DFT results

At the r2SCAN level, Ca5Pd24Ag3 (310) [Cmm2] shows a surface energy of 1.29 J/m2.
According to r2SCAN, the (310) facet of Sc2VO4(PO4) [I-4m2] has a surface energy of 0.82 J/m2.
According to r2SCAN+rVV10, the (10-11) surface of AgTaO3 [R-3c] (remark: may be polar) has a surface energy of 1.72 J/m2.
At the r2SCAN level, AgCo2O4 (001) [P2/m] shows a surface energy of 0.82 J/m2.
At the r2SCAN+rVV10 level, ordered BeTe0.5Se0.5 (100) [Pca2_1] shows a surface energy of 0.73 J/m2.
At the r2SCAN level, the (101) surface of CsRbSn2P2 [P21/m] shows a surface energy of 0.20 J/m2.
At the r2SCAN+rVV10 level, K3Al5Te8 (010) [C2] shows a surface energy of 0.28 J/m2.
At the r2SCAN+rVV10 level, Zr8C2N (001) [C2/m] shows a surface energy of 1.86 J/m2.
At the PBEsol level, MgNiIrIn (111) [F-43m] (spin-unpolarized) shows a surface energy of 1.56 J/m2.
At the r2SCAN level, BaSr16Zn7W8O48 (100) [P-1] shows a surface energy of 1.03 J/m2.
According to r2SCAN, the (201) surface of ScAlTiO5 [Pnma] (remark: may be polar) has a surface energy of 1.25 J/m2.
At the r2SCAN level, germanium monoarsenide (20-1) [C2/m] shows a surface energy of 0.04 J/m2.